RbRh3S5 in C2/m by r2SCAN + SOC → spin splitting ΔE$_{VB}$ 0.00 meV, valence-band spin-splitting coefficient α 0.00 eV Å, energy separation of the spin-split conduction bands 0.00 meV, linear spin-splitting coefficient of the conduction band 0.00 eV Å